LiPN$_{2}$ (No. 92) / r2SCAN meta-GGA / shear modulus: 109 GPa / Young's modulus: 260 GPa
Zr$_{9}$CoPd$_{8}$CuPb$_{9}$ (No. 119) / r2SCAN meta-GGA / shear modulus: 50 GPa / Young's modulus: 131 GPa
Mn3O2Se (C2/c) / r2SCAN meta-GGA / shear modulus: 22 GPa / Young's modulus: 60 GPa
Li2CuScN2 (R-3m) / DFT (PBEsol) / shear modulus: 84 GPa / Young's modulus: 209 GPa
Mg2(CH2O2N)(BO3) (Ama2) / r2SCAN meta-GGA / shear modulus: 13 GPa / Young's modulus: 36 GPa
Re$_{6}$Mn$_{23}$ (No. 42) / r2SCAN meta-GGA / shear modulus: 79 GPa / Young's modulus: 192 GPa
Ti$_{2}$IrO$_{6}$ (No. 14) / r2SCAN+U / shear modulus: 99 GPa / Young's modulus: 263 GPa
Ni2P (P-62m) / r2SCAN meta-GGA / shear modulus: 43 GPa / Young's modulus: 120 GPa